Zr replacing Sc (ZrSc) in rhombohedral Sc3RhPt3 in R-3 (x_Zr = 3.33%) was studied in hybrid DFT (HSE06), where its density of electronic states g(E) within roughly 0.4 eV on either side of the Fermi level equals 0.388 states/eV per atom. Au replacing Cu (AuCu) in Cu3Au-type PdCu3 (x_Au = 8.33%) was studied in MS-PBEl, where its density of electronic states g(E) within roughly 0.4 eV on either side of the Fermi level equals 0.390 states/eV per atom. A neutral Ge monovacancy (VGe) (site 5 of 5) in monoclinic Si6CGe5 in Pm (24-atom supercell) was studied in hybrid DFT (HSE06), where its density of electronic states g(E) within roughly 0.4 eV on either side of the Fermi level equals 0.129 states/eV per atom. A neutral Al-on-Rh antisite (AlRh) (site 4 of 5) in tetragonal Rh14CuAl in P4/mmm (32-atom supercell) was studied in HISS, where its density of electronic states g(E) within roughly 0.4 eV on either side of the Fermi level equals 0.639 states/eV per atom. Within DFT (r2SCAN), rhombohedral VRuTe3 in R-3 (remark: doubtful: the cell and its end members may not have kept one structure) is found to have an energy of mixing ΔE_mix (reference states: Ru2Te3 and V2Te3, both in space group R-3) of -1.571 meV per atom. rhombohedral Ta3V3Nb in R-3 was studied in DFT (PBEsol), where its average volume per atom equals 15.7 Å3/atom. Within DFT (r2SCAN), the (010) face of monoclinic Ir2Rh3 in P21/m (t_film = 5.7 Å) is found to have a calculated VBM–CBM gap of 0.00 eV. A (001)-oriented film of CdSn4Se5 (t_film ≈ 15 Å, surface ∥ parent {100}_cubic, outermost Se → S) was studied in vdW-DF3-opt1, where its density of electronic states g(E) within roughly 0.2 eV on either side of the Fermi level equals 0.149 states/eV per atom.